With r2SCAN meta-GGA, we obtain for Sr2Cu3In (space group Fmmm) a bare Drude plasma energy of 4.11 eV, a minimum Drude plasma frequency over polarization directions of 2.30 eV, a lowest bulk plasmon energy of 6.03 eV, a localized surface plasmon resonance quality factor −ε1/ε2 at 633 nm of 1.3, a solar absorptance at zero transmittance of 33 % and a visible light transmission (VLT) through a 10 nm film of 46 %.

With r2SCAN+rVV10, we obtain for Zr5As2Te4 (space group R-3m) a bare Drude plasma energy of 2.00 eV, a minimum Drude plasma frequency over polarization directions of 1.05 eV, a lowest bulk plasmon energy of 17.92 eV, a solar absorptance at zero transmittance of 48 %, a visible light transmission (VLT) through a 10 nm film of 29 % and an energy width ΔE of the hyperbolic window of 0.00 eV.

Calculations on Ca3GaP (space group Pnma) with r2SCAN+rVV10 yield a bare Drude plasma energy of 2.72 eV, a minimum Drude plasma frequency over polarization directions of 0.59 eV, a lowest bulk plasmon energy of 1.40 eV, a width of the transparency window above the plasmon of 0.00 eV, a solar absorptance at zero transmittance of 56 % and a visible light transmission (VLT) through a 10 nm film of 48 %.

With r2SCAN meta-GGA, we obtain for CoNiSi4 (space group R-3m) a bare Drude plasma energy of 5.79 eV, a minimum Drude plasma frequency over polarization directions of 5.73 eV, a lowest bulk plasmon energy of 20.58 eV, a solar absorptance at zero transmittance of 49 %, a visible light transmission (VLT) through a 10 nm film of 42 % and an energy width ΔE of the hyperbolic window of 0.00 eV.

Calculations on Ti2Ir5Ge (space group Pbam) with r2SCAN meta-GGA yield a bare Drude plasma energy of 2.46 eV, a minimum Drude plasma frequency over polarization directions of 2.09 eV, a solar absorptance at zero transmittance of 43 %, a visible light transmission (VLT) through a 10 nm film of 11 %, an energy width ΔE of the hyperbolic window of 0.00 eV and a mean imaginary dielectric constant ε₂ due to interband transitions at wavelengths of 800 to 2500 nm of 27.

With r2SCAN meta-GGA, we obtain for Ti3MnRu2 (space group P4/mmm) a bare Drude plasma energy of 3.39 eV, a minimum Drude plasma frequency over polarization directions of 1.79 eV, a lowest bulk plasmon energy of 10.61 eV, a solar absorptance at zero transmittance of 42 %, a visible light transmission (VLT) through a 10 nm film of 16 % and an energy width ΔE of the hyperbolic window of 0.00 eV.

Calculations on Sr2Ga3Al (space group P-6m2) with r2SCAN meta-GGA yield a bare Drude plasma energy of 3.68 eV, a minimum Drude plasma frequency over polarization directions of 2.55 eV, a lowest bulk plasmon energy of 11.68 eV, a localized surface plasmon resonance quality factor −ε1/ε2 at 633 nm of 0.20, a solar absorptance at zero transmittance of 52 % and a visible light transmission (VLT) through a 10 nm film of 45 %.

With r2SCAN meta-GGA, we obtain for L10 NiPt (space group P4/mmm) a bare Drude plasma energy of 7.28 eV, a minimum Drude plasma frequency over polarization directions of 6.91 eV, a localized surface plasmon resonance quality factor −ε1/ε2 at 633 nm of 0.74, a solar absorptance at zero transmittance of 27 %, a visible light transmission (VLT) through a 10 nm film of 19 % and an energy width ΔE of the hyperbolic window of 0.00 eV.

Calculations on MgHfFe4 (space group F-43m) with r2SCAN meta-GGA yield a bare Drude plasma energy of 3.83 eV, a lowest bulk plasmon energy of 8.23 eV, a localized surface plasmon resonance quality factor −ε1/ε2 at 633 nm of 0.13, a solar absorptance at zero transmittance of 39 %, a visible light transmission (VLT) through a 10 nm film of 24 % and a mean imaginary dielectric constant ε₂ due to interband transitions at wavelengths of 800 to 2500 nm of 49.

Calculations on Pd3AuSn2 (space group P-3m1) with r2SCAN meta-GGA yield a bare Drude plasma energy of 6.24 eV, a minimum Drude plasma frequency over polarization directions of 5.24 eV, a localized surface plasmon resonance quality factor −ε1/ε2 at 633 nm of 0.61, a solar absorptance at zero transmittance of 35 %, a visible light transmission (VLT) through a 10 nm film of 34 % and an energy width ΔE of the hyperbolic window of 0.00 eV.

With r2SCAN meta-GGA, we obtain for LaIrPdP2 (space group P4/nmm) a bare Drude plasma energy of 4.41 eV, a minimum Drude plasma frequency over polarization directions of 2.95 eV, a lowest bulk plasmon energy of 17.50 eV, a solar absorptance at zero transmittance of 50 %, a visible light transmission (VLT) through a 10 nm film of 42 % and an energy width ΔE of the hyperbolic window of 0.00 eV.

With r2SCAN meta-GGA, we obtain for C15 ScAl2 a bare Drude plasma energy of 4.17 eV, a lowest bulk plasmon energy of 15.14 eV, a localized surface plasmon resonance quality factor −ε1/ε2 at 633 nm of 0.08, a solar absorptance at zero transmittance of 40 %, a visible light transmission (VLT) through a 10 nm film of 16 % and a mean imaginary dielectric constant ε₂ due to interband transitions at wavelengths of 800 to 2500 nm of 27.

Calculations on CaYPtAu (space group Amm2) with r2SCAN meta-GGA yield a bare Drude plasma energy of 4.27 eV, a minimum Drude plasma frequency over polarization directions of 3.77 eV, a lowest bulk plasmon energy of 9.30 eV, a localized surface plasmon resonance quality factor −ε1/ε2 at 633 nm of 0.11, a solar absorptance at zero transmittance of 43 % and a visible light transmission (VLT) through a 10 nm film of 37 %.

With r2SCAN meta-GGA, we obtain for CaRh4Sn6 (space group I-42m) a bare Drude plasma energy of 2.93 eV, a minimum Drude plasma frequency over polarization directions of 2.04 eV, a lowest bulk plasmon energy of 14.46 eV, a solar absorptance at zero transmittance of 52 %, a visible light transmission (VLT) through a 10 nm film of 19 % and an energy width ΔE of the hyperbolic window of 0.00 eV.

Calculations on Pt2RhGe (space group P4/mmm) with r2SCAN meta-GGA yield a bare Drude plasma energy of 3.65 eV, a minimum Drude plasma frequency over polarization directions of 3.53 eV, a lowest bulk plasmon energy of 20.90 eV, a solar absorptance at zero transmittance of 41 %, a visible light transmission (VLT) through a 10 nm film of 9 % and an energy width ΔE of the hyperbolic window of 0.00 eV.

With r2SCAN meta-GGA, we obtain for Ta2Nb2Tc (space group I4/mmm) a bare Drude plasma energy of 6.68 eV, a minimum Drude plasma frequency over polarization directions of 5.29 eV, a lowest bulk plasmon energy of 14.62 eV, a solar absorptance at zero transmittance of 36 %, a visible light transmission (VLT) through a 10 nm film of 18 % and an energy width ΔE of the hyperbolic window of 0.00 eV.